Compound & Space group & Method & Shortest distance from Ta to its first shell of neighbours [Å] & Longest distance from Ta to its first shell of neighbours [Å] \\
\hline
TaNbV₂O₁₀ & Pm & DFT-PBE & 1.823 & 1.927 \\
TaWMo6 & Pm & DFT-PBEsol & 2.732 & 2.760 \\
TaNb2AsP2 & Cm & DFT-PBE & 2.549 & 2.627 \\
Ta₅Nb & P2/m & DFT-PBEsol & 2.829 & 3.306 \\